{"compound": "initially clean Al(111) surface with O at a coverage of 3.6 × 10¹⁴ cm⁻²", "system": "recoil ejection of Al from the surface, Al given 6.779 eV along the outward surface normal, 6 Al-Al and 2 Al-O bonds to the rest of the surface, Δz = 0.61 Å below the highest atom, 0.83 nm² cell, 0 K, single run", "method": "r2SCAN molecular dynamics", "kinetic energy of the Al along the normal (at 66.47 fs) [eV]": 1.53, "kinetic energy of the Al along the normal (at 83.8 fs) [eV]": 0.89, "kinetic energy of the Al along the normal (at 104.8 fs) [eV]": 0.63, "kinetic energy of the Al along the normal (at 128.79 fs) [eV]": 0.48}